Simulation summary

When ZnMg2P2 (space group P3m1, #156) (start: r²SCAN) is calculated with G0W0@r²SCAN, the least direct gap by G0W0 from r2SCAN is 2.32 eV and the excess of the least direct gap over the band gap by G0W0 from r2SCAN is 0.42 eV.
As measured, CdS (P63mc) has a band gap of 2.5 eV (wurtzite). When wurtzite CdS (space group P63mc, #186) is calculated with G0W0@r²SCAN, the least direct gap by G0W0 from r2SCAN is 2.42 eV and the excess of the least direct gap over the band gap by G0W0 from r2SCAN is 0.00 eV.